Compound; Space group; Case; Theory; Remark; Result; measured
zinc blende AlN; -; biaxially strained by +0.8% in the (110) plane; PBE+D3(BJ); -; "average ε_∞ 4.608; long-wavelength refractive index n_∞ averaged over polarisation directions 2.147"; "unstrained AlN (phase not stated): refractive index 2.2 (visible light); unstrained AlN (zinc blende, F-43m): electronic permittivity 4.2"
orthorhombic Ag2S; #63; biaxially strained by +1.2% in the (100) plane; DFT (PBEsol); doubtful; "average ε_∞ 10.07; long-wavelength refractive index n_∞ averaged over polarisation directions 3.173"; unstrained Ag2S (P21/c): refractive index 3.55 (at 589 nm, only one index listed)
chalcopyrite ZnSiAs2; -; biaxially strained by -1% in the (100) plane; DFT (PBEsol); doubtful; "average ε_∞ 12.93; long-wavelength refractive index n_∞ averaged over polarisation directions 3.595"; "unstrained ZnSiAs2 (I-42d): electronic permittivity 10.308 (in the basal plane); unstrained ZnSiAs2 (chalcopyrite, I-42d): refractive index 3.19 (at 10600 nm)"
MgZnO2; R-3m; +2% uniaxial strain along [0001]; DFT-LDA; -; "average ε_∞ 4.193; long-wavelength refractive index n_∞ averaged over polarisation directions 2.048; refractive index difference n_e − n_o -0.023"; -
tetragonal Ba2HfPbO6; #87; -; r2SCAN meta-GGA; -; "average ε_∞ 4.747; long-wavelength refractive index n_∞ averaged over polarisation directions 2.179; refractive index difference n_e − n_o 0.020"; -
HfO2; P42/nmc; -; DFT (PBE); -; "average ε_∞ 5.024; long-wavelength refractive index n_∞ averaged over polarisation directions 2.241"; HfO2 (phase not stated): electronic permittivity 4 (from refractive index squared), refractive index 1.95 (infrared)
tetragonal Sr2MgMoO6; -; -; DFT (PBE); -; "average ε_∞ 4.781; long-wavelength refractive index n_∞ averaged over polarisation directions 2.187; refractive index difference n_e − n_o 0.011"; -
trigonal Hf2Si3C5; #156; biaxially strained by +2% in the (11-20) plane; DFT (PBEsol); doubtful; "average ε_∞ 11.08; long-wavelength refractive index n_∞ averaged over polarisation directions 3.329"; -